DFT results

Task: estimate the transition-state theory on optB88-vdW//r²SCAN+rVV10 result for MoCl5 adsorbed on a full inhibitor layer of butylphosphonic acid (bound by BuPO3H2 + OH* → PC4H10O3* + H2O; 3.3 per nm²), less one molecule per cell, on a-HfO2 slab with 6.7 surface OH per nm² (supercell area 1.19 nm², p_gas = 10 Pa) (remark: not checked against measurements; one patch of a glass that a learned potential made; with estimated vibrations).
Answer: log10(θ) at adsorption-desorption equilibrium for the intact molecule, 400 °C, reactions ignored -4.3

Q: What does HSE give for monoclinic (P21/c) Hf0.5Zr0.5O2 with Dy on 18.8% of the cation sites and compensating vacancies on 4.69% of the O sites (stress-free, one quasi-random Hf13Zr13Dy6O61 cell) (remark: not checked against measurements; 4f levels left out)?
A: The calculated Eg (counting any defect levels) is 5.3 eV.

Q: What does RPBE ΔSCF on r²SCAN+rVV10 geometries give for a surface Al atom (bonded to 6 Ni and 2 Al, and to Cl of the adsorbate; 0.2 Å above the adsorbate-free surface's top heavy atom) beside intact adsorbed AlMe2Cl on pristine NiAl(110) (surface coverage 1.08 nm⁻²) (remark: its lab check passed, but had no case like this)?
A: The Al 2p3/2 binding energy shift relative to the substrate peak is 0.44 eV.

Q: What does HSE06 (relaxed in HSE06) give for substitutional N on the O site in amorphous Ga-Zn-O (Ga:Zn = 1:2) (at an O site with original Zn–O bond lengths of 1.90, 1.92, 1.95 and 2.04 Å) (remark: a learned potential made the glass; not checked against measurements, and a related check on crystals missed; one site in one model)?
A: The energy of the oxygen vacancy filling reaction with half a molecule of N2 (defect charge 0 unfilled and -1 filled, Fermi level at the conduction band minimum, negative if favoured) is 0.42 eV and the energy of the oxygen vacancy filling reaction with half a molecule of N2 (defect charge +2 unfilled and -1 filled, Fermi level at the conduction band minimum, negative if favoured) is -0.39 eV.

Q: What does HSE06 ΔSCF on r²SCAN geometries give for platinum at an interstitial site (Pt_i) in beta-Si3N4 in P63/m (charge 0, atom: Si with 4 N at 1.74 to 1.77 Å, 2.7 Å from the defect) (remark: such values missed their lab check; the frozen core may make Si's shifts 10 to 20% too large)?
A: The Si 2p core-electron binding energy shift (ΔCEBE) relative to the pristine lattice is 0.07 eV.

Q: What does r²SCAN+rVV10//rev-vdW-DF2 give for the elementary step CHCHC* → CCHC* + H* on N-covered Rh(111) with 4.0 preadsorbed N atoms per nm² (cell cross-section 1.01 nm^2) (remark: not checked against measurements; the slab's lower magnetic state isn't used)?
A: The reaction energy for separately adsorbed reactants and products is 0.52 eV.

Task: estimate the rev-vdW-DF2 result for the band of the O-H stretch of hydrogen-bonded OH bonded to Si (one mode per cell) at the reacting site after the step O-HfCl3* + N2H4 → O-HfCl2(NHNH2)* + HCl (earlier: HfCl4 binds at O-H and loses Cl as HCl) on α-cristobalite SiO2(101) with 4.9 single silanols per nm² (1.6 nm² cell) (remark: not checked against measurements; the product may have lower forms).
Answer: out-of-plane IR intensity per cell 240 km/mol

Task: estimate the HSE06 ΔSCF result for a C atom (bonded to 4 Si at 1.83 to 1.91 Å; 2.7 Å from the defect's centre; 1.4 Å into the 4H-SiC from the interface at the Si face (0001) of 4H-SiC) at a C dangling bond (backed by three Si, a C adatom on the hollow site) (charge -1; 0.4 Å into the amorphous SiO2 from the interface at the Si face (0001) of 4H-SiC) in a stack of SiO2/4H-SiC stack with (0001) and (000-1) interfaces (model 4) (remark: atoms' shifts narrowly missed their lab check; one small model of the interface).
Answer: C 1s XPS chemical shift from the mean binding energy in the defect-free 4H-SiC interior -1.03 eV